DFT results

- orthorhombic Cu$_2$CsBr$_3$ (Cmcm, #63), (0 1 0) slab, Cs termination above Br, from the bulk band edges: r²SCAN+rVV10 ionization energy 4.43 eV
- triclinic MnCu$_6$La$_4$S$_{10}$ (P$\bar{1}$, #2), (0 1 $\bar{1}$) slab, Cu termination above S, from the bulk band edges: DFT-HSE06 ionization energy 5.31 eV
- AgTaO(SeO3)2 (Cmcm), (110) surface, ending in O over half a plane of Ag, Se and 3 O, from the bulk band edges: DFT-HSE06 ionization energy 6.96 eV
- tolovkite (IrSbS) (P2$_1$3, #198), (1 1 0) slab, S termination above Ir, from the bulk band edges: DFT-HSE06 ionization energy 5.62 eV
- monoclinic In$_2$Ag$_2$Se$_3$S (C2, #5), (1 1 0) slab, Ag termination above Se, Ag and Se, from the bulk band edges: r²SCAN+rVV10 ionization energy 5.65 eV
- monoclinic CsNH$_4$O (P2$_1$/c, #14), (0 0 1) slab, H (out of CsH$_2$) termination above O, O, H, CsH (out of CsH$_2$), H, N, H, 2 H, Cs, H, N, N, H, Cs, 2 H, H, N, H and CsH$_2$, from the bulk band edges: r²SCAN+rVV10 ionization energy 5.00 eV
- TlTbS2 (R-3m), (0001) surface, ending in half a plane of Tl over S, from the bulk band edges: r²SCAN+rVV10 (remark: 4f levels left out) ionization energy 4.06 eV
- huntite-type YGa$_3$B$_4$O$_{12}$ (R32, #155), (11$\bar{2}$3) slab, O termination above 2 O, from the bulk band edges: DFT-r2SCAN ionization energy 7.53 eV
- orthorhombic BiSbS$_3$ (Pnma, #62), (0 0 1) slab, S termination above Sb, from the bulk band edges: DFT-HSE06 ionization energy 6.03 eV
- tetragonal MoIn$_2$O$_6$ (P4$_2$/mnm, #136), (1 1 0) slab, O termination above 2 O, from the bulk band edges: DFT-HSE06 ionization energy 8.27 eV
- monoclinic Al$_2$GaBiO$_6$ (C2/c, #15), (0 0 1) slab, O termination above O and Al, from the bulk band edges: DFT-r2SCAN ionization energy 6.62 eV
- monoclinic InRbP$_2$O$_7$ (P2$_1$/c, #14), (1 0 0) slab, O termination above O and PO, from the bulk band edges: DFT-HSE06 ionization energy 8.69 eV